Computed values

Na2LiGa (Fm-3m); r²SCAN; E_f: 0.04 eV atom⁻¹